Computed values

Formula; Symmetry; Theory; Remark; Result; experiment
LaBiZnFeO6; Pc; r²SCAN+U; -; "electron occupation of the 5d subshell per lanthanum atom 1.2; occupied La 5d band centre relative to the VBM -3.61 eV; electron occupation of the 4f subshell per lanthanum atom 0.2; occupied La 4f band centre relative to the VBM -2.66 eV; electron occupation of the 6s subshell per bismuth atom 1.5; occupied Bi 6s band centre relative to the VBM -8.82 eV"; -
SrPtN; P4₂/mmc; r2SCAN meta-GGA; -; "elastic constant C11 301 GPa; elastic constant C12 72.5 GPa; elastic constant C13 49.9 GPa; elastic constant C33 123 GPa; elastic constant C44 34.9 GPa; elastic constant C66 27.1 GPa"; -
C₆H₁₀N₂S₂; C2/c; r²SCAN+rVV10; -; "electron effective mass along the b axis 3.1 mₑ; electron effective mass along an axis tilted 7 degrees from [10−1] 6.1 mₑ; electron effective mass along an axis tilted 8 degrees from [101] 26 mₑ"; -
α-LiPrW₂O₈; -; r2SCAN meta-GGA; 4f levels left out; "energy above the ground-state hull 0.0 meV per atom; density 6.76 g/cm^3; formation energy E_f calculated with spin–orbit coupling (SOC) -2.697 eV atom⁻¹"; -
NbRuAu; Cmcm; r2SCAN meta-GGA; -; "Drude plasma energy ħΩ_p 3.60 eV; vF,rms 4.38 ×10⁵ m/s; resistivity–mean free path product (ρλ) 17.5 ×10⁻¹⁶ Ω m²; plasma frequency along the direction where it is lowest 2.06 eV; largest principal plasma frequency 4.43 eV; product of resistivity and electron mean free path along the most favourable axis 11.6 ×10⁻¹⁶ Ω m²"; -
NiPTe; Pbcn; r²SCAN+rVV10; -; "Vzz(Te) 29.5 ×10²¹ V/m²; (Vxx − Vyy)/Vzz at the Te site 0.86"; -
BaCo₃(CO₃)₄; R3; r²SCAN+U shifted to the HSE06 gap; -; "direct absorption edge (α = 1 μm⁻¹) 4.74 eV; theoretical absorption onset energy minus bandgap 0.12 eV; direct absorption edge (α = 10 μm⁻¹) 6.15 eV; coefficient of direct absorption for 589 nm light 0.00 per μm; limiting efficiency of a 0.5-micrometre-thick solar cell based on the direct absorption spectrum 0.0 %"; -
Ti₃Si; Pm-3m; r2SCAN meta-GGA; -; "absorption cross section per unit volume of a small sphere in water from 400 to 700 nm 16 μm²/μm³; absorption cross section per unit volume of a small sphere in water from 700 to 1350 nm 4.6 μm²/μm³"; -
Ca₂Pd₂Au; Immm; r2SCAN meta-GGA; -; "Drude plasma energy ħΩ_p 4.66 eV; vF,rms 7.78 ×10⁵ m/s; resistivity–mean free path product (ρλ) 17.9 ×10⁻¹⁶ Ω m²; plasma frequency along the direction where it is lowest 3.98 eV; largest principal plasma frequency 5.25 eV; product of resistivity and electron mean free path along the most favourable axis 14.0 ×10⁻¹⁶ Ω m²"; -
TaMoB₂; Amm2; r2SCAN meta-GGA; -; "G-modulus 210 GPa; elastic modulus (E) 514 GPa; Poisson ratio 0.23; density 11.5 g/cm^3; K 312 GPa; A^U 0.10"; -
Ca2LaAgS4; P2/m; r2SCAN meta-GGA; -; "mh* at 2° from [101] 0.85 mₑ; mh* along b 1.3 mₑ; effective mass of holes in the [10−1] direction 7.7 mₑ"; -
Co₄Ni₇Pt; P-1; r2SCAN meta-GGA; -; electronic DOS at the Fermi energy 0.84 per eV per atom; -
Cs₃USe₄; P2/c; r²SCAN+rVV10; -; "average volume of cesium atoms by Bader partitioning 40.5 Å3; average volume of uranium atoms by Bader partitioning 20.4 Å3; average volume of selenium atoms by Bader partitioning 40.5 Å3"; -
BaLaBiO₄; Imma; r²SCAN shifted to the HSE06 gap; -; "index of refraction along a at a wavelength of 589 nm 2.21; index of refraction for b-polarized light (589 nm) 2.17; RI at 589 nm (along c) 2.19"; -
BaAg₂SiTe₃Se; P1; r²SCAN+rVV10; -; "energy above the ground-state hull 35 meV per atom; cohesive energy 3.63 eV atom⁻¹; density 5.83 g/cm^3; formation energy E_f calculated with spin–orbit coupling (SOC) -0.675 eV atom⁻¹"; -
Sn₂SbTe; I4₁/amd; r²SCAN+rVV10; -; "spectral reflectance R(λ) at 450 nm 78 %; spectral reflectance R(λ) at 550 nm 74 %; spectral reflectance R(λ) at 633 nm 75 %; spectral reflectance R(λ) at 650 nm 75 %"; -
Nb₃CS₃; P2₁/m; r2SCAN meta-GGA; -; "G-modulus 71.7 GPa; elastic modulus (E) 175 GPa; Poisson ratio 0.22; density 5.61 g/cm^3; K 104 GPa; A^U 0.19"; -
C₁₈H₁₁IN₂O; P-1; HSE06 hybrid DFT; -; theoretical E_gap 2.75 eV; -
La₃P₂Te; Immm; r²SCAN+rVV10; -; "hyperbolic bandwidth 0.00 eV; average interband dielectric loss factor ε″ over the 800–2500 nm band 0.54"; -
chalcopyrite CdSiP₂; -; HSE06 hybrid DFT; -; theoretical E_gap 2.00 eV; band gap 2.2 eV (chalcopyrite, 298 K)
La4Ni3Ag; Pmm2; r2SCAN meta-GGA; -; "absorption cross section per unit volume of a small sphere in water from 400 to 700 nm 17 μm²/μm³; absorption cross section per unit volume of a small sphere in water from 700 to 1350 nm 6.0 μm²/μm³"; -
CaMg2Zn10; Fmmm; r2SCAN meta-GGA; -; "spectral reflectance R(λ) at 450 nm 75 %; spectral reflectance R(λ) at 550 nm 77 %; spectral reflectance R(λ) at 633 nm 78 %; spectral reflectance R(λ) at 650 nm 78 %"; -
Y₆As₃P₂Se; C2/m; r2SCAN meta-GGA; -; "absorption cross section per unit volume of a small sphere in water from 400 to 700 nm 10 μm²/μm³; absorption cross section per unit volume of a small sphere in water from 700 to 1350 nm 4.6 μm²/μm³"; -
Cs₂RbOsO₄; C2; r2SCAN meta-GGA; -; "valence-band effective DOS at 300 K 6.8e+20 cm^-3; separation of the two highest valence bands in the VBM spin channel 1.65 eV; energy separation between the spin-up and spin-down valence-band maxima 1.47 eV"; -